Computed values

compound  case  theory  remark  share of the assigned vibration in the band [%]
low-cristobalite SiO2(101) (single-silanol coverage: 4.9 nm⁻²)  band of the bend of OH bonded to Si (mixed with the Si-O stretch of OH bonded to Si; 3 modes per cell) at the reacting site after the step Al-O-H* + HfCl4 → Al-O-HfCl3* + HCl (earlier: AlMe3 monomer binds at O-H and loses Me as CH4, then H2O replaces the grafted group's Me with OH, releasing CH4 (twice)), simulation cell of 1.6 nm²  r²SCAN+rVV10  the product may have lower forms  68